Calculated properties

Formula & Symmetry & Case & Method & Remark & Energy of substitution [eV] \\
\hline
trigonal AuYSi & P31m & Ag incorporated on the Au sublattice, substituted fraction x = 1/9 & mBEEF & doubtful: it includes the strain energy of another functional's geometry & 0.7 \\